First-principles data

Task: estimate the r2SCAN result for an O atom (bonded to 4 In; 3.43 Å from the defect) at an O vacancy (charge +2; the missing O was bonded to 2 In and 1 Zn; nearest metals Zn at 1.9 Å, In at 2.2 Å, In at 2.3 Å, In at 3.2 Å and In at 3.5 Å) in amorphous In-Ga-Zn-O (In:Ga:Zn = 10:1:1) (remark: such values missed their lab check; a learned potential made the glass).
Answer: C_Q(¹⁷O) 3.09 MHz and EFG asymmetry parameter η 0.22

Q: What does r2SCAN+rVV10//rev-vdW-DF2 give for the reaction SiI3* → SiI2* + I* on Si/Ti-terminated Ti5Si3(0001) (remark: not checked against measurements; run without spin, with rev-vdW-DF2's change with spin added; the program warned about an electronic state)?
A: The reaction energy E_rxn, non-interacting separate adsorbates is -1.51 eV.